Computed values

Crystal & Symmetry & Method & Remark & Relative energy vs. the P6/mmm polymorph [meV per atom] \\
\hline
TiCu₂ & No. 227 & HSE06 hybrid DFT & doubtful: it includes the strain energy of another functional's geometry & -10.93 \\
VSn & No. 198 & PET-OMAD-S (machine-learned potential) & - & 124.5 \\